Compound	Symmetry	Case	Theory	Volume [Å³ per atom]
Be1 Cd3 S4	P-43m, no. 215	(001) in-plane biaxial strain of +1%	BLYP+D3(BJ)	22